r²SCAN run on orthorhombic CdI3In in Cmcm finished: formation energy per atom = -0.63 eV per atom
GGA-PBEsol run on orthorhombic FeH3Y in Cmcm finished: formation energy per atom = -0.46 eV per atom
r²SCAN run on cubic GaLiNiZn in F-43m finished: formation energy per atom = -0.33 eV per atom
r²SCAN run on tetragonal BaLiO4Ta in P4/nmm finished: formation energy per atom = -3.01 eV per atom
GGA-PBE run on monoclinic N5Si3Y in P2_1 finished: formation energy per atom = -1.05 eV per atom
r²SCAN run on Lu4B2O9 in P21/c finished: formation energy per atom = -3.48 eV per atom
r²SCAN+rVV10 run on trigonal Fe2MgO4 in P-3m1 finished: formation energy per atom = -2.01 eV per atom [measured: Fe2MgO4 (Fd-3m): formation enthalpy -349.9 kcal/mol (298 K)]
GGA-PBE run on Rb2Pb2S3 in I213 finished: formation energy per atom = -0.79 eV per atom
r²SCAN run on hexagonal HfNi5 in P6/mmm finished: formation energy per atom = -0.27 eV per atom
r²SCAN+U run on orthorhombic BaFeO6RaTe in Cccm finished: formation energy per atom = -2.23 eV per atom
r²SCAN run on monoclinic LaO6Ta2 in C2/c finished: formation energy per atom = -3.22 eV per atom
r²SCAN run on trigonal LiPPd in P-3m1 finished: formation energy per atom = -0.56 eV per atom
r²SCAN+rVV10 run on LiLuI2Br2 in P2/c finished: formation energy per atom = -1.67 eV per atom
r²SCAN run on Cs5BiCrO3 in Cmcm finished: formation energy per atom = -1.35 eV per atom
GGA-PBE run on orthorhombic BReTa in Cmcm finished: formation energy per atom = -0.50 eV per atom
HSE06 run on Li2SiF6 in P42/m finished: formation energy per atom = -3.24 eV per atom [measured: Li2SiF6 (P321): formation enthalpy -2880 kJ/mol (298.15 K)]
r²SCAN run on rhombohedral Al2CuGa2Ni5 in R-3m, without spin polarization finished: formation energy per atom = -0.44 eV per atom
r²SCAN+D4 run on triclinic (C2H8N)2(Br2)Br2 in P-1 finished: formation energy per atom = -0.30 eV per atom
r²SCAN+U run on rhombohedral F12K2Ni3 in R-3m finished: formation energy per atom = -2.10 eV per atom
r²SCAN run on monoclinic CaMn2O6Pr in P2_1/m finished: formation energy per atom = -2.81 eV per atom
r²SCAN run on monoclinic Br2Cs2Hg3I6 in Cm finished: formation energy per atom = -0.88 eV per atom
GGA-PBE run on tetragonal B3Ir5Sc2 in P4/mbm finished: formation energy per atom = -0.76 eV per atom
r²SCAN+U run on triclinic FeKO6Si2 in P1 finished: formation energy per atom = -2.59 eV per atom
HSEsol run on CaAl2Se4 in Cccm finished: formation energy per atom = -1.38 eV per atom